Calculated properties

With DFT-PBEsol, we obtain for the Hf3TiAs4(11-20) surface in P3m1, #156 (t_film = 3.7 Å) a surface energy γ of 1.22 J/m².

With r2SCAN+rVV10, we obtain for SrIrCoSi2 in I-4m2, #119 a D(E) averaged from about 0.4 eV below to about 0.4 eV above EF of 0.351 states/eV per atom.